Calculated properties

Compound & Case & Theory & Remark & Nuclear quadrupole interaction constant C_Q(¹¹⁵In) [MHz] & Electric field gradient asymmetry parameter \\
\hline
amorphous InGaZnO4 (cooled at 3 K/ps) & In atom (neighbours O at 2.02, 2.07, 2.12, 2.22 and 2.25 Å; nearest metal Ga at 3.07 Å; 2.33 Å from the defect) at an O vacancy (charge +2; the missing O was bonded to 3 In and 1 Zn; nearest metals In at 2.2 Å, In at 2.3 Å, In at 2.6 Å, Zn at 2.7 Å and Ga at 3.1 Å) & r2SCAN & such values missed their lab check, which had only other elements; a learned potential made the glass & 94 & 0.69 \\